{"formula": "α-Zr (20-23)", "sg": "P6₃/mmc", "xc": "r2SCAN+rVV10", "specific surface energy [J/m2]": 1.99, "observed": "Zr (α (hcp), P63/mmc): mean surface energy 1.9 J/m²"}